DFT results

Within LAK on r²SCAN geometries, an O atom (neighbours Zn at 1.90 Å (which has 4 O), Zn at 1.92 Å (4 O), Zn at 2.01 Å (4 O), In at 2.36 Å (6 O); H at 2.27 Å; 2.27 Å from the defect) at interstitial H (charge -1; as H on metal; nearest metals Zn at 1.6 Å, Zn at 1.7 Å, In at 2.7 Å, Zn at 2.7 Å and In at 2.8 Å) in amorphous In-Zn oxide (In:Zn = 1:3) (remark: such values missed their lab check; a learned potential made the glass; usually not the lowest form at this charge) is found to have a ¹⁷O quadrupole coupling constant (C_Q) of 3.08 MHz and an electric field gradient asymmetry parameter of 0.37.